When PtHf2Se4S2 (space group P-3m1) is calculated with r2SCAN+D4, the minimum principal component of κ_ph(300 K) from the BTE at the r²SCAN level is 0.69 W/(m K), the wave-like tunneling fraction of the lattice thermal conductivity at 300 K from the Boltzmann transport equation with r2SCAN is 0.0 %, the mean phonon Γ/ω (r2SCAN+vdW, 300 K) is 2.2 %, the κ_L,max/κ_L,min (r2SCAN+vdW, 300 K) is 35.1, the phonon mean free path at 50% cumulative lattice thermal conductivity at 300 K (BTE, r2SCAN) is 88.4 nm and the mean κ_lat at 300 K with no phonon–isotope scattering (r2SCAN phonon BTE) is 16.92 W/(m K).
We ran r2SCAN+D4 on 1T-HfSe2 and found that its minimum principal component of κ_ph(300 K) from the BTE at the r²SCAN level is 1.55 W/(m K), its wave-like tunneling fraction of the lattice thermal conductivity at 300 K from the Boltzmann transport equation with r2SCAN is 1 %, its mean phonon Γ/ω (r2SCAN+vdW, 300 K) is 2.9 %, its κ_L,max/κ_L,min (r2SCAN+vdW, 300 K) is 7.4, its phonon mean free path at 50% cumulative lattice thermal conductivity at 300 K (BTE, r2SCAN) is 69.8 nm and its mean κ_lat at 300 K with no phonon–isotope scattering (r2SCAN phonon BTE) is 8.26 W/(m K).